First-principles data

| crystal | space group | method | B_0 [GPa] |
|---|---|---|---|
| HfNb2Si2C5 | R3m | PET-OMat-S (machine-learned potential) | 177 |
| TiZrB4 | P6/mmm | r2SCAN | 250 |